Computed values

crystal; space group; case; theory; remark; result
monoclinic HfO2; P21/c; Pd on Hf's site, charge 0; r2SCAN; such values missed their lab check, which had only other elements; initial-state ΔBE(Hf 4f) vs. defect-free crystal (single atom at r = 3.8 Å from defect center) -0.23 eV
ZrHfO4; Pc; N_O, polar o-phase, (001) planes stacked Hf/Zr/Hf/Zr, q = +1, O site with 2 × d(Hf–O) of 2.04–2.13 Å and 1 × d(Zr–O) of 2.17 Å; r2SCAN; "such values missed their lab check, which had only other elements; the frozen core may make Hf's shifts 10 to 20% too large"; "initial-state ΔBE(Hf 4f) vs. defect-free crystal (single atom at r = 2.1 Å from defect center) -0.01 eV; initial-state ΔBE(Hf 4f) vs. defect-free crystal (single atom at r = 2.2 Å from defect center) -0.11 eV"